| formula | space group | system | functional | remark | surface energy per unit area [J/m2] |
|---|---|---|---|---|---|
| Cs2SrMnBr6 (cesium strontium manganese bromide) | P-3m1 | (10-10) face, 6.7 Å film | PET-OMat-S (machine-learned potential) | - | 0.05 |
| GaO (gallium oxide) | P4_12_12 | (001) face, 6.7 Å film | PBEsol | - | 1.54 |
| CeAl2Ge2 (cerium aluminum germanide) | P-3m1 | (10-11) face, 9.7 Å film | BEEF-vdW | doubtful: it includes the strain energy of another functional's geometry | 0.76 |
| Pt-Cu-Zn compound Pt2CuZn | I4/mmm | (100) face, 7.9 Å film | r2SCAN | - | 1.88 |
| TlGaSe2 | I4/mcm | (100) surface, 4.0 Å film | PBEsol | - | 0.25 |
| Ti2BN(100) surface | Cmcm | 7.8 Å film | HSE12s | doubtful: it includes the strain energy of another functional's geometry | 3.16 |
| Sc6Cu5Zn | Cmmm | (010) surface, 20.5 Å film | PBEsol | - | 1.42 |
| Ca2PF(010) surface | Pmmn | 6.4 Å film | PBEsol | - | 0.88 |
| Cu2HgSnS4 | Pmn21 | (110) surface, 10.1 Å film | r²SCAN+SOC | doubtful: it includes the strain energy of another functional's geometry | 0.25 |
| Mg-Hf-In compound MgHf4In5 | P4/mmm | (101) face, 12.2 Å film | HSE06 | doubtful: it includes the strain energy of another functional's geometry | 1.45 |
| Nb-W-Rh compound Nb6WRh | I4/mmm | (100) face, 11.4 Å film | HSE06 | doubtful: it includes the strain energy of another functional's geometry | 2.64 |
| Ir-Ag-Zn compound IrAg2Zn8 | Immm | (010) face, 10.1 Å film | PET-MAD-S 1.6 (machine-learned potential) | - | 1.05 |
| LiO3 | Imm2 | (100) surface, 8.2 Å film | r²SCAN+rVV10 | - | 0.51 |
| Ta4WC5 | I4/mmm | (110) surface, 8.8 Å film | MACE-MPA-0 (machine-learned potential) | - | 1.73 |
| Ca2SiO4(010) surface | C2/c | 11.0 Å film | PBEsol | - | 0.64 |
| Zr2W2C3 (zirconium tungsten carbide) | R-3m | (11-20) face, 7.8 Å film | r2SCAN | doubtful: the cells may differ in a second way, such as a distortion that only some of them made, so their differences needn't come from the stated change | 3.03 |
| Fe2C (iron carbide) | Pbcm | (010) face, 7.3 Å film | SevenNet-0 (machine-learned potential) | - | 2.88 |
| MgSnP | R-3m | (10-11) surface, 7.6 Å film | HSE06 | doubtful: it includes the strain energy of another functional's geometry | 0.66 |
| Pb2SnS3 (lead tin sulfide) | Immm | (100) face, 6.2 Å film | r2SCAN | - | 0.56 |
| La2AgCu | P4/mmm | (110) surface, 5.2 Å film | r²SCAN+SOC | - | 0.84 |
| IrPdSi2 (iridium palladium silicide) | P2_1/m | (010) face, 10.5 Å film | HISS | doubtful: it includes the strain energy of another functional's geometry | 2.06 |
| Hf-Mn-Ir compound Hf3MnIr2 | P4/mmm | (110) face, 6.9 Å film | PBEsol | - | 2.11 |
| In5GaSb6 (indium gallium antimonide) | C2 | (100) face, 6.8 Å film | TM | doubtful: it includes the strain energy of another functional's geometry | 0.49 |
| Mg-Au-Ag compound Mg2Au2Ag | P4/mbm | (100) face, 11.2 Å film | PBEsol+D3(BJ) | doubtful: it includes the strain energy of another functional's geometry | 1.87 |
| LiBeAs (lithium beryllium arsenide) | P6_3mc | (11-20) face, 5.8 Å film | PBEsol | - | 0.95 |
| β-Cu4Ti(001) surface | - | 6.4 Å film | PBEsol | - | 2.11 |
| Pd7MgSb2As2(100) surface | C2/m | 8.1 Å film | PET-MAD-S 1.6 (machine-learned potential) | - | 0.94 |
| Ta-Rh compound Ta8Rh | I4/mmm | (110) face, 13.6 Å film | HSE06 | doubtful: it includes the strain energy of another functional's geometry | 2.90 |
| Ti3Sn | Cmcm | (110) surface, 15.0 Å film | LDA | doubtful: it includes the strain energy of another functional's geometry | 1.83 |
| CeNi2P2 (cerium nickel phosphide) | I4/mmm | (100) face, 7.8 Å film | r2SCAN | doubtful: it includes the strain energy of another functional's geometry | 1.50 |
| Ti-Ru-Pd compound Ti3RuPd4 | P4/mmm | (110) face, 11.2 Å film | HSE06 | doubtful: it includes the strain energy of another functional's geometry | 1.86 |
| Ti4NbGe3 (titanium niobium germanide) | I4/mcm | (101) face, 4.5 Å film | PET-OMAD-S (machine-learned potential) | - | 1.87 |